r²SCAN run on Ti9Ta7N24 (space group R-3), (11-20) surface finished: surface formation energy = 1.4 J m⁻²
RPBE run on monoclinic cobalt monogermanide (space group No. 12), (311̄) face, non-spin-polarized finished: surface formation energy = 1.2 J m⁻²
r²SCAN run on Ag2 Bi1 Br1 F4 (space group No. 12), (111) face finished: surface formation energy = 0.4 J m⁻²
r²SCAN run on FeCoP2 (space group P21/m), (101) surface, no spin finished: surface formation energy = 1.9 J m⁻²
r²SCAN run on Ti5Si3C (space group P63/mcm), (10-11) surface finished: surface formation energy = 2.3 J m⁻²
r²SCAN run on C1 Nb1 Ta1 (space group No. 156), (011̄1) face finished: surface formation energy = 2.6 J m⁻²
r2SCAN+rVV10 run on ordered CdTe₀.₂₅S₁.₇₅ (space group No. 146), (213̄1) face finished: surface formation energy = 0.5 J m⁻²
r²SCAN run on Mg3Cu2 (space group P4132), (211) surface finished: surface formation energy = 1.1 J m⁻²